[r2SCAN meta-GGA] La2RuCo3 (space group P63/mmc), (10-10) surface, 13.3 Å film: magnetic moment = 0.8 μB per atom
[HSE06 hybrid DFT] Ga2AlNAs2 (space group Cm), (010) surface, 7.5 Å film: electron affinity = 3.5 eV
[r²SCAN+rVV10] A15 Mo3Si (space group Pm-3n): density of states within about 0.4 eV of the Fermi level = 0.459 states/eV per atom
[SOGGA] AgCuAlInTe4 (space group I-4): elastic Debye temperature = 193.7 K
[DFT (PBEsol)] Pt2Cu, (0001) film, thickness ≈ 13 Å: lattice constant a = 2.697 Å, mean distance to the nearest neighbour = 2.616 Å, height between the outermost atoms = 10.85 Å
[TM] Ta2Mo4B3C (space group Amm2): density of states within about 0.4 eV of the Fermi level = 0.520 states/eV per atom
[HISS] Tl2HgGeTe4 (space group I-42m), (100) slab, t_film = 8.3 Å: theoretical smallest direct gap = 1.779 eV
[DFT (PBEsol)] CaPt2Ga2 (space group P4/nmm), neutral Ga_Ca center, relative to the pure elements, supercell of 30 atoms: formation energy = 2.4 eV
[MVS] Heusler MnCo2Si, Sb_Si center, 1 of 8 replaced: density of states within about 0.4 eV of the Fermi level = 0.434 states/eV per atom, spin polarisation near the Fermi level = 15.33 %, net spin moment of the cell = 41.34 μB, largest spin moment on one atom = 3.325 μB
[r2SCAN meta-GGA] thallium monotelluride (TlTe) (space group C2/c), Bi_Tl center, 1 of 16 replaced: density of states within about 0.4 eV of the Fermi level = 0.138 states/eV per atom
[AM05] Mg4Sc5Rh (space group P4/mmm), (110) slab, t_film = 9.2 Å (remark: doubtful: it includes the strain energy of another functional's geometry): surface energy = 1.3 J/m²
[DFT-LDA] Cd2GeAs4 (space group Pnma) (remark: doubtful: it includes the strain energy of another functional's geometry): formation energy = 0.0 eV per atom
[r2SCAN meta-GGA] PtNi5GeSi5 (space group Pm), neutral Vac_Ni center (site 1 of 5), supercell of 24 atoms: mean outward shift of the defect site's first shell of neighbours = -0.062 Å, largest shift of a host atom = 0.107 Å
[r2SCAN meta-GGA] Ac4O4Br3Cl (space group I4mm): theoretical band gap = 4.8 eV
[r2SCAN meta-GGA] YTOS (Y2Ti2O5S2) (space group I4/mmm), (101) slab, t_film = 3.7 Å: electron affinity = 4.3 eV
[vdW-DF2] ordered CaNbSn0.5Ge0.5 (space group Cmcm): theoretical band gap = 0.0 eV